DFT results

amorphous TiO₂ with 4.1 OH/nm², reaction O-H* + MoO2Cl2 → O-MoO2Cl* + HCl at a full inhibitor layer of aniline (bound by aniline + OH* → C6H6N* + H2O; 2.7 per nm²), less one molecule per cell,, 1.46 nm² cell, gas at 10 Pa
functional: transition-state theory on rev-vdW-DF2//r2SCAN+rVV10
remark: not checked against measurements; one patch of a glass that a learned potential made; with estimated vibrations
decadic logarithm of the rate coefficient in s⁻¹ for reaction out of the adsorbed state at 400 °C: 6.3